crystal & space group & method & remark & maximum zone-center phonon frequency (no LO-TO splitting) [cm⁻¹] \\
\hline
Al1 Mo4 N2 Si1 & P$\bar{6}$m2, No. 187 & PBEsol & without LO-TO splitting & 615 \\